DFT results

Within rev-vdW-DF2//r2SCAN+rVV10, the ligand transfer F* + AlCl2(CH3) → Cl* + AlFCl(CH3), which hands Cl to a top Zn atom (originally bonded to 5 F) on ZnF2(110) surface (in-plane supercell area: 1.65 nm2) (remark: not checked against measurements) is found to have an adsorption energy before reaction (negative if bound) of -2.32 eV and a reaction energy (from the separated reactants to the separated products) of -0.55 eV.

Lu-doped wurtzite GaN with Lu on 33.3% of cation sites ((0001) film, -2% biaxial strain, Ga32Lu16N48 SQS cell, homogeneous polarization switching via the h-BN-like structure) was studied in HSE06 on r2SCAN+rVV10 geometries, where its calculated band gap (at the transition state) equals 2.76 eV.

Within r2SCAN+rVV10//rev-vdW-DF2, the reaction Rh(C2H4)2(acac)* → Rh(C2H4)2* + acac* on Rh(111) precovered with 5.7 NH per nm² (1.57 nm² cell, acac: acetylacetonate) (remark: the same calculation in rev-vdW-DF2 missed its lab check on clean surfaces' barriers; the barrier may be far too high, as the path may not begin at the reactant's lowest pose; any barrier to entering the layer is left out; the slab's lower magnetic state isn't used) is found to have an energy of the transition state relative to the gas-phase reactant of -0.78 eV.

Within r2SCAN+rVV10, Si/Ti co-substituted Pca2₁ HfO2 (Si on 3.12% of cation sites, Ti on 3.12% of cation sites) (no applied stress, one quasirandom Hf30SiTiO64 supercell, single-domain homogeneous reversal, Pbcm-mediated, O crossing from one side of the cation planes to the other) is found to have a volume per cation site (at the transition state) of 32.17 Å³ and a calculated band gap (at the transition state) of 3.39 eV.

Within r2SCAN, a Ga atom (bonded to 5 O; to 4 O without the defect; 3.70 Å from the defect) at interstitial H (charge -1; as a hydroxyl; nearest metals Ga at 2.4 Å, Zn at 2.5 Å, Zn at 2.7 Å, Ga at 3.2 Å and Ga at 3.2 Å) in a-GaZnO (Ga:Zn = 2:1) (remark: such values missed their lab check; a learned potential made the glass; metals trap two of the electrons) is found to have a quadrupole coupling C_Q of ⁷¹Ga of -19.8 MHz and a field-gradient asymmetry η of 0.67.

Within ωB97M-V/C-PCM//B3LYP-D4, H3O⁺-promoted hydrolysis of the Ge–O bond of the SiGe oxide model cluster Ge(OH)3-OSiH3 in water (2 additional explicit H₂O, etchant at 1 mol L⁻¹, associative reaction path) (remark: this method missed its lab check; probably too high, as the hydronium must stay beside the bond) is found to have a Gibbs energy barrier at 25 °C (largest rise from the reactants or any minimum reached first) of 51.1 kJ/mol and a log10 of the Eyring rate per bond in s⁻¹ (25 °C, 1 mol/L of etchant) of 3.8.

Within transition-state theory with Eckart tunneling on ωB97M-V//ωB97X-D3(BJ), the gas-phase protolysis Al(CH3CH(CH3)O)(CH3)2 + CH3SH → Al(CH3CH(CH3)O)(CH3S)(CH3) + CH4 (remark: this method missed its lab check on rates) is found to have a log10 of the rate constant in cm³ molecule⁻¹ s⁻¹ (100 °C, high-pressure limit) of -19.8, a log10 of the rate constant in cm³ molecule⁻¹ s⁻¹ (200 °C, high-pressure limit) of -18.9, a log10 of the rate constant in cm³ molecule⁻¹ s⁻¹ (300 °C, high-pressure limit) of -18.3 and a log10 of the rate constant in cm³ molecule⁻¹ s⁻¹ (400 °C, high-pressure limit) of -17.8.

Within DD-PBE0 on HSE06 geometries, an O–C defect pair (O(C)–C(Si)) in 4H-carborundum (4H polytype, charge +1, spin 1/2, on the hexagonal site of C and the quasi-cubic site of Si, about Cs symmetry, nucleus: Si with 4 C at 1.87 to 1.93 Å, 3.04 Å from the atom with the most spin, mean of 2 alike) (remark: the isotropic part lacks core polarization) is found to have an isotropic ²⁹Si hyperfine coupling a of -15.1 MHz and an axial ²⁹Si hyperfine coupling b (A∥ = a + 2b) of -2.19 MHz.

Within transition-state theory on HSE06-D3(BJ)//r2SCAN+rVV10 with a ωB97M-V cluster correction, the etch step (*O)SiCl3 + HCl(g) + H2O(g) → *OH + H2O(g) + SiCl4(g) (HCl breaking the last Si-O back bond, with H2O as the proton's relay; once the site has reacted with 2 HCl) on (101)-oriented SiO2 in the alpha-cristobalite phase with 4.9 surface Cl atoms per nm² (lateral cell size: 1.63 nm²) (remark: r2SCAN+rVV10 missed its lab check on barriers) is found to have a log10 of the rate constant of crossing the barrier in s⁻¹ (from the adsorbed state, 25 °C) of -17.4, a log10 of the rate constant of crossing the barrier in s⁻¹ (from the adsorbed state, 250 °C) of -5.4 and a log10 of the rate constant of crossing the barrier in s⁻¹ (from the adsorbed state, 600 °C) of 0.8.

Al(N(CH3)2)3* → Al(N(CH3)2)2* + N(CH3)2* on the mixed Al/Sc-terminated (111) surface of Al3Sc with 5.4 I/nm² preadsorbed (periodic surface cell of 2.03 square nanometres) was studied in RPBE//rev-vdW-DF2 (remark: the surface itself rearranges; the reactant is unbound in this method, so this means little), where its activation barrier from the adsorbed reactant equals 0.29 eV.

a periodic (001) heterostructure of alternating SrTiO3 and CaTiO3 perovskite layers (3 and 1 cation planes in turn, stress-free, space group Pmc21, pseudocubic axes a ≤ b, single domain at 0 K and fixed strain) was studied in r2SCAN+rVV10 with PBEsol's Born charges and ε∞ (remark: this method missed its lab check; the cell is polar, so this may be a frozen ferroelectric's response; omits the quantum motion that keeps real SrTiO3 non-polar), where its permittivity between fields of ±1 MV/cm (normal to the layers) equals 191, its polarization induced by 1 MV/cm (normal to the layers) equals 16.85 μC/cm² and its energy density stored at 1 MV/cm (normal to the layers) equals 6.14 J/cm³.

The Mn-O pair (Mn on Mo's site and interstitial O) in Mo [Im-3m] (108-site supercell, 1.88 Å apart, sharing no host neighbours, O beside 5 Mo) was studied in PBEsol on rescaled r2SCAN geometries (remark: not checked against measurements; the functionals find different magnetic states), where its binding energy (positive if they attract) equals 0.946 eV.

Within HSE06, W incorporated on the Ga sublattice in wurtzite gallium mononitride (charge +1, spin 1, about C3v symmetry, nucleus: W with 4 N at 1.98 to 2.03 Å, part of the defect and with the most spin) (remark: transition-metal guests' couplings missed their lab check; much of the isotropic part may be the PAW potential's error; the PAW potential made test molecules' isotropic parts too large; the orbital term is left out, and may be large; the isotropic part lacks core polarization; in a test radical the isotropic part was over 25% off the all-electron value) is found to have a principal ¹⁸³W hyperfine value (smallest in size) of -111 MHz, a principal ¹⁸³W hyperfine value (middle in size) of -127 MHz and a principal ¹⁸³W hyperfine value (largest in size) of -127 MHz.

Within PBEsol (partly with r2SCAN force constants) + T-matrix, Nb on Mg's site in MgO [Fm-3m] (charge +3) (remark: not checked against measurements; the defect's scattering is probably a little low; a charged defect's resonance can depend on the cell's size) is found to have a lowest resonant phonon-scattering frequency (sharp or broad, from the scattering phase shifts) of 4.9 THz.

Sb diffusion by exchange with a vacancy in NbC (columbium carbide) [Fm-3m, cubic] (substitutional on the C site, paired with V_C) was studied in r2SCAN (remark: this method missed its lab check), where its activation energy of diffusion at a fixed vacancy concentration equals 3.21 eV.

Within r2SCAN, Ru at the Sc site in the (111)-oriented Al3Sc/TiN coincidence-lattice interface with N-terminated TiN (A = 0.87 nm² per solute, coincidence lattice of 1:4 surface meshes, azimuthal rotation 0°, TiN strained by -3.4% and -3.4%) (remark: not checked against measurements; an idealized interface, with no sites tried inside the TiN; the conductor would break within itself first) is found to have a free-surface segregation energy from a substitutional site in bulk Al3Sc (negative if bound) (solute on the Al3Sc fracture surface) of -1.27 eV.